Crystal & Symmetry & Case & Theory & Remark & Result \\
\hline
clean (110) surface of tungsten & - & surface W atom (bonded to H and 10 W, and to N of the adsorbate; 0.1 Å above the adsorbate-free surface's top heavy atom) beside the adsorbed product of the step N2H4 → NHNH2* + H* (N2H4 dissociates at a bond to H), coverage 0.88 per nm² & r²SCAN on r²SCAN+rVV10 geometries & the product may have lower forms & ground-state Bader charge of W 0.39 e; Q$_{Bader}$ of W (final state, incl. core-hole charge) -0.18 e \\
HZO & Pc & W atom occupying a Hf lattice site next to a C atom occupying an O lattice site, polar orthorhombic phase, Hf and Zr in alternate (001) planes, charge -2, on the O site with 2 Hf at 2.13 to 2.25 Å and 2 Zr at 2.13 to 2.26 Å, atom: W with 1 C at 1.87 Å and 5 O at 2.10 to 2.21 Å, part of the defect & r2SCAN meta-GGA & - & ground-state Bader charge of W 2.01 e \\